First-principles data

an independent-particle absorption spectrum (r²SCAN+rVV10, shifted to HSE06's gap) gives Cs<sub>4</sub>Sn<sub>3</sub>I<sub>2</sub>Br<sub>10</sub> (space group C2/m) (gap: HSE06, wavelength: 1550, thickness: 500) a calculated height of the onset of absorption above the band gap of 0.06 eV, a refractive index at 1550 nm of 3.65 and a birefringence at 1550 nm of 2.043. DFT-r2SCAN gives NbMnB (space group P-62m) a density of 7.97 g/cm³, an energy above competing phases of 69 meV/atom, a cohesive energy of 5.78 eV/atom and a states at Fermi level of 0.40 per eV per atom.